First-principles data

We ran HSE06 on Mn2Fe2Ni in Cm, monoclinic and found that its density of states within about 0.4 eV of the Fermi level is 0.923 states/eV per atom. When the As_i^× defect in AuAsTe in P-1, triclinic (cell size N_atoms = 30) is calculated with HSE06, the density of states within about 0.4 eV of the Fermi level is 0.285 states/eV per atom. We ran PBEsol on SnPbSi6C4Ge4 in Amm2, orthorhombic and found that its density of states within about 0.4 eV of the Fermi level is 0.252 states/eV per atom and its energy of mixing from SnSi3C2Ge2 and PbSi3C2Ge2 in the Fmm2 structure is 1.679 meV/atom. When La2Ru2Al in Immm, orthorhombic is calculated with OFR2, the density of states within about 0.4 eV of the Fermi level is 0.694 states/eV per atom. When Pt substituting for Ni in Hf2NiAsP in P63/mmc (1 in 6) is calculated with optB88-vdW, the density of states within about 0.4 eV of the Fermi level is 0.255 states/eV per atom. When NpNi2Si2 in I4/mmm, tetragonal is calculated with LDA, the density of states within about 0.4 eV of the Fermi level is 1.732 states/eV per atom and the largest spin moment on one atom is 3.173 μB. We ran PBEsol on Sr2ZnAl3 in Cm, monoclinic and found that its density of states within about 0.4 eV of the Fermi level is 0.455 states/eV per atom. We ran HSE06 on Mn substituting for Cr in VCr4Al in F-43m (1 in 16) and found that its density of states within about 0.4 eV of the Fermi level is 0.343 states/eV per atom.